DFT results

K$_{4}$AgNp$_{3}$O$_{12}$ [Im-3m] by r2SCAN meta-GGA -> n-type DOS effective mass 29 m0, N$_{C}$ (300 K) 3.8e+21 cm^-3, ΔE to next CB (same spin) 0.46 eV, hole mass 27 m0, valence-band density-of-states effective mass 33 m0, N$_{v}$ at 300 K 4.8e+21 cm^-3